Computed values

## Al2PAs (space group R3m), Se substituting for As, under +1.5% of biaxial strain in the (0001) plane ({111} on the underlying cubic axes), 1 in 7
DFT (PBEsol) results
substitution energy: 0.24 eV

## 8H-ZnS, Sb-for-S substitution (Sb_S) (site 4 of 4), 1-in-24 replacement
DFT (PBEsol) results
substitution energy: 3.20 eV

## NaCu2 (space group Fd-3m), Li-for-Cu substitution (Li_Cu), 1-in-16 replacement
DFT (PBEsol) results
substitution energy: -0.02 eV

## HfZr5N6 (space group P-1), Ti-for-Zr substitution (Ti_Zr) (site 2 of 3), 1-in-10 replacement
DFT (PBEsol) results
substitution energy: 0.43 eV

## Si2CGe (space group P3m1), B-for-C substitution (B_C), 1-in-9 replacement
DFT (PBEsol) results
substitution energy: -1.44 eV

## rhombohedral Cr2S3 (space group R-3), P-for-S substitution (P_S), 1-in-18 replacement
DFT (PBEsol) results
substitution energy: 1.25 eV

## WMoS2Se2 (space group P3m1), Re-for-Mo substitution (Re_Mo), 1-in-4 replacement
MACE-MPA-0+D3(BJ) (machine-learned potential) results
substitution energy: 1.42 eV

## Co2ZrSi2 (space group I4/mmm), Nb substituting for Zr, 1 in 5
DFT (PBEsol) results
substitution energy: 1.32 eV